compound & space group & system & functional & mean atomic volume [A^3/atom] \\
\hline
ordered ZnS$_{0.75}$Te$_{0.25}$ & R3m & -3% uniaxial deformation along [0001] & DFT (LDA) & 20.3 \\
MgSc$_{2}$GeO$_{6}$ & P$\bar{3}$m1 & biaxially strained by -0.8% in the (0001) plane & GAM & 12.9 \\